Calculated properties

Q: What does vdW-DF-C09 give for CH4 (No. 217) (at p = 2 GPa)?
A: The computed bandgap is 8.12 eV.

Task: estimate the PET-MAD-S 1.6 (machine-learned potential) result for Y3ZnCu2 (No. 123).
Answer: elastic stiffness c44 33.28 GPa, ν (Hill average) 0.286, polycrystalline P-wave velocity 4.326 km s⁻¹, v_t (polycrystal) 2.369 km s⁻¹ and Debye temperature from elastic constants 283.3 K